First-principles data

PET-OMat-S (machine-learned potential) run on Ag2AuSe2 (C2/m) (remark: doubtful: it relaxed to a cell whose proportions differ from the given one's by over 8%) finished: bulk elastic modulus = 13 GPa